Simulation summary

Calculations on a Zn atom (bonded to 4 O; 3.81 Å from the defect) at an O vacancy holding one H (charge -1; as H on metal; the missing O was bonded to 1 In and 2 Zn; nearest metals Zn at 1.2 Å, In at 1.8 Å, Zn at 2.0 Å, Zn at 3.2 Å and Zn at 3.3 Å) in amorphous In-Ga-Zn oxide (In:Ga:Zn = 2:1:3) with r²SCAN (remark: such values missed their lab check; a learned potential made the glass; it may ionize in a larger cell; metals trap two of the electrons, and in HSE06 such forms are almost never as stable as charge +1) yield a quadrupole coupling C_Q of ⁶⁷Zn of 24.4 MHz and a field-gradient asymmetry η of 0.54.
With r²SCAN, we obtain for a Zn atom (bonded to 3 O at 1.85 to 1.90 Å) in amorphous mixed oxide of indium, gallium and zinc in the atomic proportions 1:3:6 (melt-quench model no. 8, without defects) (remark: such values missed their lab check; a learned potential made the glass) a quadrupole coupling C_Q of ⁶⁷Zn of 59.1 MHz and a field-gradient asymmetry η of 0.14.
Calculations on a Zn atom (bonded to 4 O; 3.41 Å from the defect) at an O vacancy (charge 0; the missing O was bonded to 1 In and 2 Zn; nearest metals Zn at 1.6 Å, Zn at 1.6 Å, In at 1.9 Å, Zn at 3.3 Å and Zn at 3.4 Å) in amorphous In-Zn-O with In:Zn = 1:2 with r²SCAN (remark: such values missed their lab check; a learned potential made the glass) yield a quadrupole coupling C_Q of ⁶⁷Zn of -26.5 MHz and a field-gradient asymmetry η of 0.68.
With r²SCAN, we obtain for a Zn atom (bonded to 4 O at 1.88 to 2.07 Å) in amorphous Ga-Zn-O with Ga:Zn = 1:1 (melt-quench model no. 7, without defects) (remark: such values missed their lab check; a learned potential made the glass; the sign means little, as η is near 1) a quadrupole coupling C_Q of ⁶⁷Zn of 27.8 MHz and a field-gradient asymmetry η of 0.95.